Computed values

Calculations on Er2Fe6Co6P7 in No. 174 with r2SCAN yield a density ρ of 8.27 g/cm3, a formation energy ΔEcp relative to the most competing phases of 5 meV atom⁻¹ and an electronic density of states at the Fermi level N(EF) of 0.38 per eV per atom.
Calculations on Sb2SiS6 in No. 2 with r2SCAN+rVV10 yield a density ρ of 3.35 g/cm3, a formation energy ΔEcp relative to the most competing phases of 46 meV atom⁻¹ and an atomization energy per atom of 3.59 eV atom⁻¹.
Calculations on Y2Ge3N4 in No. 17 with r2SCAN yield a density ρ of 5.59 g/cm3, a formation energy ΔEcp relative to the most competing phases of 171 meV atom⁻¹, an atomization energy per atom of 5.10 eV atom⁻¹ and an electronic density of states at the Fermi level N(EF) of 0.09 per eV per atom.
Calculations on Pb2PoS in R-3m with r2SCAN+rVV10 yield a density ρ of 8.72 g/cm3 and an atomization energy per atom of 3.36 eV atom⁻¹.
With r2SCAN+rVV10, we obtain for Cs5KAsI3 in No. 129 a density ρ of 4.40 g/cm3, a formation energy ΔEcp relative to the most competing phases of 37 meV atom⁻¹ and an atomization energy per atom of 2.46 eV atom⁻¹.
With r2SCAN+rVV10, we obtain for Ga2Se in No. 164 a density ρ of 5.10 g/cm3, a formation energy ΔEcp relative to the most competing phases of 224 meV atom⁻¹, an atomization energy per atom of 3.15 eV atom⁻¹ and an electronic density of states at the Fermi level N(EF) of 0.24 per eV per atom. In experiments on Ga2Se (phase not stated), the density is 5.02 g/cm³.
Calculations on Ti2CN4 in No. 1 with r2SCAN+rVV10 yield a density ρ of 3.14 g/cm3, a formation energy ΔEcp relative to the most competing phases of 84 meV atom⁻¹, an atomization energy per atom of 6.36 eV atom⁻¹ and an electronic density of states at the Fermi level N(EF) of 0.15 per eV per atom.
With r2SCAN, we obtain for CrB-type ScGa a density ρ of 4.78 g/cm3, a formation energy ΔEcp relative to the most competing phases of -35 meV atom⁻¹, an atomization energy per atom of 4.11 eV atom⁻¹ and an electronic density of states at the Fermi level N(EF) of 0.65 per eV per atom.
With r2SCAN, we obtain for Li2IrTeSe5 in No. 2 a density ρ of 6.30 g/cm3, a formation energy ΔEcp relative to the most competing phases of 32 meV atom⁻¹, an atomization energy per atom of 3.40 eV atom⁻¹ and an electronic density of states at the Fermi level N(EF) of 0.42 per eV per atom.
Calculations on La2NbO4 in No. 166 with r2SCAN yield a density ρ of 6.42 g/cm3, a formation energy ΔEcp relative to the most competing phases of 158 meV atom⁻¹, an atomization energy per atom of 6.81 eV atom⁻¹ and an electronic density of states at the Fermi level N(EF) of 0.07 per eV per atom.
Calculations on Zn4TiO5 in No. 36 with r2SCAN+U yield a density ρ of 5.60 g/cm3, a formation energy ΔEcp relative to the most competing phases of 44 meV atom⁻¹ and an electronic density of states at the Fermi level N(EF) of 0.03 per eV per atom.
Calculations on BaFe2GeSe6 in No. 1 with r2SCAN+rVV10 yield a density ρ of 5.14 g/cm3, a formation energy ΔEcp relative to the most competing phases of 24 meV atom⁻¹ and an atomization energy per atom of 4.01 eV atom⁻¹.